First-principles data

compound  case  functional  remark  result
hydroxylated monoclinic ZrO2(-111) with 4.5 bridging OH nm⁻²  ethanol adsorbed, 1.33 nm² periodic slab, gas held at 10 Pa  transition-state theory on optB88-vdW//r²SCAN+rVV10  not checked against measurements; includes a rearrangement of the surface  log10 of the equilibrium fractional coverage by the intact molecule at 250 °C, ignoring reactions -0.6
one P-for-Si substitution 1.9 Å deep in TaSi2(10-12) with Si termination  -  rev-vdW-DF2  this method missed its lab check on pure metals  reaction energy of P-for-Si substitution by PH3 gas, with 3/2 H2(g) and solid Si as by-products -0.65 eV; segregation energy ΔE_seg referenced to a like site 4.2 Å beneath the surface (negative values favour this site) -0.22 eV
HNMe2 adsorbed on hydroxylated bixbyite Y2O3(111), with 3.1 bridging OH per nm²  associative (non-dissociative) adsorption at 0.52 nm⁻²  rev-vdW-DF2//r²SCAN+rVV10  not checked against measurements  adsorption energy, negative when adsorption is favourable -0.98 eV
aqueous [In(NH3)3(H2O)3]³⁺  octahedral, singlet  B3LYP-D4/C-PCM with no outer waters  -  indium–nitrogen bond distance for the ammine ligand 2.231 angstrom; In–OH₂ distance 2.270 angstrom